Simulation summary

DFT (PBEsol) gives LuPb (Cmcm) a density of 11.90 g/cm³ and a states at Fermi level of 0.54 per eV per atom. r2SCAN meta-GGA predicts that YRu2Ga2B (P4/mmm) has a density of 7.84 g/cm³, an energy above competing phases of -64 meV/atom, a cohesive energy of 5.43 eV/atom and a states at Fermi level of 0.28 per eV per atom. r2SCAN+rVV10 gives KI₃Cl₂ (P2₁/m) a density of 3.73 g/cm³ and a cohesive energy of 2.17 eV/atom. r2SCAN meta-GGA gives YRhB₄ (Cmmm) a density of 6.38 g/cm³, an energy above competing phases of 6 meV/atom, a cohesive energy of 6.39 eV/atom and a states at Fermi level of 0.21 per eV per atom. r2SCAN meta-GGA gives Cs2AgGeCl5 (Cm) a density of 3.61 g/cm³ and a cohesive energy of 3.11 eV/atom. r2SCAN meta-GGA predicts that PdBe₁₂ (I4/mmm) has a density of 3.24 g/cm³, an energy above competing phases of 88 meV/atom, a cohesive energy of 3.88 eV/atom and a states at Fermi level of 0.13 per eV per atom. Measurements on it find a density of 3.18 g/cm³. r2SCAN+rVV10 predicts that zirconium triselenide (ZrSe₃) (P2₁/m) has a density of 5.66 g/cm³, an energy above competing phases of -62 meV/atom and a cohesive energy of 4.76 eV/atom. r2SCAN+rVV10 gives BaCuScTe₃ (Cmcm) a density of 6.00 g/cm³, an energy above competing phases of -28 meV/atom and a cohesive energy of 4.38 eV/atom. r2SCAN+rVV10 gives InSeCl (Pmmn) a density of 4.91 g/cm³ and a cohesive energy of 3.21 eV/atom. Measurements on InSeCl (CdCl2 type, R-3m) find a density of 4.52 g/cm³ (experimental density, not X-ray). r2SCAN meta-GGA predicts that K₂NaCu₃P₂ (R3̄m) has a density of 3.30 g/cm³, an energy above competing phases of 81 meV/atom and a cohesive energy of 3.00 eV/atom. r2SCAN+rVV10 gives Rb₂GeBr₂Cl₂ (Fmm2) a density of 3.40 g/cm³, an energy above competing phases of 10 meV/atom and a cohesive energy of 3.20 eV/atom. r2SCAN meta-GGA gives Na₂LiAu (Cmme) a density of 3.99 g/cm³, an energy above competing phases of 81 meV/atom, a cohesive energy of 1.99 eV/atom and a states at Fermi level of 0.35 per eV per atom. r2SCAN meta-GGA gives Sr₃BiCuSnTe₆ (P6₃) a density of 5.61 g/cm³ and a cohesive energy of 3.35 eV/atom. r2SCAN+rVV10 gives Th₅Bi₃Sb (P6₃/mcm) a density of 11.66 g/cm³, an energy above competing phases of -10 meV/atom, a cohesive energy of 5.48 eV/atom and a states at Fermi level of 0.80 per eV per atom. r2SCAN meta-GGA gives MnP-type ruthenium monophosphide a density of 8.14 g/cm³, an energy above competing phases of -24 meV/atom, a cohesive energy of 5.47 eV/atom and a states at Fermi level of 0.20 per eV per atom. When it is measured, the density is 8.194 g/cm³ (x-ray). r2SCAN+rVV10 gives Tl2Mo2O7 (P-1) a density of 6.60 g/cm³, an energy above competing phases of -3 meV/atom and a cohesive energy of 5.19 eV/atom. r2SCAN meta-GGA predicts that TlSbO₃ (R3̄) has a density of 6.79 g/cm³, an energy above competing phases of -101 meV/atom and a cohesive energy of 4.03 eV/atom. r2SCAN+rVV10 predicts that Ag3SCl (R3) has a density of 6.17 g/cm³ and a cohesive energy of 3.09 eV/atom. r2SCAN meta-GGA gives chromium tetraboride (CrB₄) (Pnnm) a density of 4.34 g/cm³, an energy above competing phases of -61 meV/atom, a cohesive energy of 5.92 eV/atom and a states at Fermi level of 0.07 per eV per atom. In the lab, CrB4 (Pnnm) shows a density of 4.25 g/cm³ (theoretical density). r2SCAN meta-GGA gives ZrNbGaC (P6̄m2) a density of 7.09 g/cm³, an energy above competing phases of 33 meV/atom, a cohesive energy of 6.36 eV/atom and a states at Fermi level of 0.33 per eV per atom. r2SCAN+rVV10 predicts that Al₂SnO₄ (Ama2) has a density of 4.06 g/cm³, an energy above competing phases of 108 meV/atom and a cohesive energy of 5.91 eV/atom. r2SCAN+D4 predicts that TaNbO₅ (Cc) has a density of 7.04 g/cm³ and an energy above competing phases of 0 meV/atom. r2SCAN meta-GGA gives chalcopyrite cadmium silicon arsenide a density of 5.04 g/cm³, an energy above competing phases of -48 meV/atom and a cohesive energy of 3.07 eV/atom. Experimentally, it has a density of 5.117 g/cm³ (chalcopyrite, X-ray). r2SCAN meta-GGA predicts that Hf₃Mo₂Ga₃H (P6₃/mcm) has a density of 11.13 g/cm³, an energy above competing phases of 26 meV/atom, a cohesive energy of 5.04 eV/atom and a states at Fermi level of 0.64 per eV per atom.